DFT results

Compound	Space group	System	Theory	Remark	Result
Cu3Ni2Sr	P6/mmm, hexagonal	-	r²SCAN	-	Drude plasma energy (mean over directions) 4.353 eV; Drude plasma energy (in the basal plane) 4.345 eV; Drude plasma energy (along c) 4.370 eV; resistivity times mean free path, ρλ (mean over directions) 13.55 10⁻¹⁶ Ω m²; resistivity times mean free path, ρλ (in the basal plane) 13.25 10⁻¹⁶ Ω m²; resistivity times mean free path, ρλ (along c) 14.19 10⁻¹⁶ Ω m²
MoTaAsP	Imm2, orthorhombic	on the lattice of TaNbAsP	PBEsol	doubtful	Drude plasma energy (mean over directions) 3.951 eV
AlRh2W	P4/mmm, tetragonal	-	r²SCAN	-	Drude plasma energy (mean over directions) 5.356 eV; Drude plasma energy (in the basal plane) 5.392 eV; Drude plasma energy (along c) 5.282 eV; resistivity times mean free path, ρλ (mean over directions) 13.94 10⁻¹⁶ Ω m²; resistivity times mean free path, ρλ (in the basal plane) 13.47 10⁻¹⁶ Ω m²; resistivity times mean free path, ρλ (along c) 14.99 10⁻¹⁶ Ω m²
ordered GaTe0.5Se0.5	R-3m, rhombohedral	+1.5% shear strain between [11-20] and [1-100]	r²SCAN	doubtful: the differences between the cells may be largely numerical noise or rounding	Drude plasma energy (mean over directions) 7.236 eV; resistivity times mean free path, ρλ (mean over directions) 10.50 10⁻¹⁶ Ω m²
RbSrMg4	F-43m	on the lattice of BaSrMg4	r²SCAN	-	Drude plasma energy (mean over directions) 4.150 eV; resistivity times mean free path, ρλ (mean over directions) 16.06 10⁻¹⁶ Ω m²
Mo4HfSc	F-43m, cubic	-	PBEsol	-	Drude plasma energy (mean over directions) 5.130 eV; resistivity times mean free path, ρλ (mean over directions) 9.906 10⁻¹⁶ Ω m²; Poisson's ratio (Hill average) 0.348; longitudinal speed of sound in a polycrystal 5.391 km/s; transverse speed of sound in a polycrystal 2.603 km/s; elastic Debye temperature 335.1 K
AuBaSi	Pmma, orthorhombic	on the lattice of SrAuSi	r²SCAN	-	Drude plasma energy (mean over directions) 3.831 eV; resistivity times mean free path, ρλ (mean over directions) 23.31 10⁻¹⁶ Ω m²
Zn2SrGe2	C2/m, monoclinic	-	r²SCAN	doubtful	Drude plasma energy (mean over directions) 1.701 eV
Rh3BaGe2	P6/mmm, hexagonal	-	r²SCAN	-	Drude plasma energy (mean over directions) 4.276 eV; Drude plasma energy (in the basal plane) 2.614 eV; Drude plasma energy (along c) 6.417 eV; resistivity times mean free path, ρλ (mean over directions) 19.09 10⁻¹⁶ Ω m²; resistivity times mean free path, ρλ (in the basal plane) 39.92 10⁻¹⁶ Ω m²; resistivity times mean free path, ρλ (along c) 9.339 10⁻¹⁶ Ω m²
InLaC	P4/nmm, tetragonal	on the lattice of LaInO	r²SCAN	-	Drude plasma energy (mean over directions) 4.867 eV; Drude plasma energy (in the basal plane) 5.823 eV; Drude plasma energy (along c) 1.799 eV; resistivity times mean free path, ρλ (mean over directions) 11.71 10⁻¹⁶ Ω m²; resistivity times mean free path, ρλ (in the basal plane) 8.421 10⁻¹⁶ Ω m²; resistivity times mean free path, ρλ (along c) 53.81 10⁻¹⁶ Ω m²
LiIn3	Pm-3m, cubic	-	r²SCAN	-	Drude plasma energy (mean over directions) 8.880 eV; resistivity times mean free path, ρλ (mean over directions) 8.898 10⁻¹⁶ Ω m²
Ag2Sr2SiGe	P4mm, tetragonal	-	PBEsol	doubtful	Drude plasma energy (mean over directions) 3.612 eV; Drude plasma energy (in the basal plane) 4.197 eV; resistivity times mean free path, ρλ (mean over directions) 18.02 10⁻¹⁶ Ω m²; resistivity times mean free path, ρλ (in the basal plane) 13.36 10⁻¹⁶ Ω m²; resistivity times mean free path, ρλ (along c) 59.58 10⁻¹⁶ Ω m²